Simulation summary

W_C in 3C-CSi in F-43m, no. 216 (charge state +2, off-center W, free-carrier scattering neglected, defect concentration 1×10²⁰ cm⁻³) was studied in HSE06 (partly with r2SCAN force constants) + T-matrix and Boltzmann transport (remark: the same calculation in r2SCAN missed its lab check on dopants that give free carriers; from a small supercell, whose images affect the defect strongly), where its mean phonon-defect scattering rate from the mass change alone (2 THz) equals 4.0 ns⁻¹, its mean phonon-defect scattering rate from the mass change alone (3 THz) equals 50 ns⁻¹, its mean phonon-defect scattering rate from the mass change alone (4 THz) equals 710 ns⁻¹, its mean phonon-defect scattering rate from the mass change alone (6 THz) equals 140 ns⁻¹, its mean phonon-defect scattering rate from the mass change alone (8 THz) equals 67 ns⁻¹ and its mean phonon-defect scattering rate from the mass change alone (12 THz) equals 78 ns⁻¹.